DFT results

GaAlO3 [Cm] (+3% uniaxial strain along [100]) was studied in DFT (PBE), where its maximum first-shell bond length around aluminum equals 2.038 angstrom and its ⟨ε⊥⟩ equals -0.840 %. Within RPBE, BaSrTi2O6 [P4mm] is found to have a mean atomic volume of 13.3 Å³ per atom. YLuSi2O7 [C2] (-0.8% uniaxial strain along [001]) was studied in PET-MAD-S 1.6 (machine-learned potential), where its E(ε) − E(0) equals 0.313 meV atom⁻¹ and its tension-positive uniaxial stress equals -0.977 GPa. NiAu2O4 [I41/a] (-0.5% biaxial strain in the (001) plane) was studied in DFT (PBE), where its lattice strain perpendicular to the (001) planes equals 0.476 %. hexagonal Y2O3 [P-3m1] was studied in GW (G0W0@PBE), where its computed band-gap energy equals 5.70 eV. Experiment gives Y2O3 (cubic, Ia-3) a band gap of 5.6 eV. Si2CGe [Pm] (+1.6% uniaxial strain along [001]) was studied in GFN1-xTB (tight binding), where its D(E) averaged from about 0.2 eV below to about 0.2 eV above EF equals 0.065 states/eV per atom, its E(ε) − E(0) equals 2.243 meV atom⁻¹ and its tension-positive uniaxial stress equals 2.602 GPa. ordered Mg0.5Zn0.5SnO2 [Pmmm] was studied in r2SCAN meta-GGA, where its calculated density equals 5.959 g/cc, its average nearest-neighbor distance ⟨dNN⟩ equals 2.107 angstrom, its lattice parameter a equals 3.152 angstrom, its b-axis length equals 4.175 angstrom, its lattice constant c equals 8.281 angstrom and its mean distance d_avg of the 6 nearest atoms from the Sn site equals 2.452 angstrom. Mg6Se5Te [R3] was studied in PET-OMAD-S (machine-learned potential), where its ΔEf equals -1.15 eV per atom. MnPtCo2Ni4 [Pmm2] (on the lattice of MnFeCo2Ni4) was studied in DFT (PBEsol) (remark: doubtful), where its magnetization M equals 0.75 μ_B/atom. Ga2AlSb3 [P3m1] was studied in DFT (PBEsol), where its mean atomic volume equals 28.7 Å³ per atom. ordered GaP0.4As0.6 [R3m] (-4.5% biaxial strain in the (0001) plane) was studied in DFT (PBE), where its effective mass of electrons equals 0.06 m_e. Within DFT (PBE), ZrSiO4 [P-4m2] is found to have a calculated density of 4.773 g/cc, an average nearest-neighbor distance ⟨dNN⟩ of 1.878 angstrom, a lattice parameter a of 3.326 angstrom and a mean distance d_avg of the 4 nearest atoms from the Si site of 1.806 angstrom. In the lab, ZrSiO4 (phase not stated) shows a density of 4.6 g/cm³ (tetragonal). Within GFN1-xTB (tight binding), Mo3ReS8 [Pmm2] (remark: doubtful: it relaxed to a cell whose proportions differ from the given one's by over 8%) is found to have a mean atomic volume of 17.7 Å³ per atom. Li4Fe3NiO8 [R-3m] was studied in DFT-LDA, where its magnetization M equals 0.28 μ_B/atom. AlSc2N3 [I4/mmm] was studied in DFT (PBE), where its ΔEf equals -1.57 eV per atom. ZrTiN2O [Cm] (-0.8% uniaxial strain along [100]) was studied in DFT (PBEsol), where its mean atomic volume equals 10.8 Å³ per atom.